Computed values

Formula; Space group; System; Method; Weighted surface energy ⟨γ⟩ from the Wulff construction (slabs optimised with an ML potential, not with DFT) [J m-2]; Percentage area of the dominant form in the equilibrium habit, from slabs optimised with a machine-learned interatomic potential and not DFT [%]; Flatness of the Wulff polyhedron based on surface slabs relaxed only with a machine-learned force field; Elongation of the equilibrium crystal shape from slabs relaxed with a machine-learned potential rather than DFT; Sphericity of the equilibrium crystal shape from slabs relaxed with a machine-learning potential rather than DFT; Relative area of the {001} form in the equilibrium morphology (slabs optimised with a machine-learning force field, not by DFT) [%]
cesium zirconium nickel phosphide (CsZrNi2P2); P-3m1; face: (0 0 1); a learned potential, on slabs that it relaxed and DFT didn't; 0.79; 43; 1.79; 1; 0.87; 43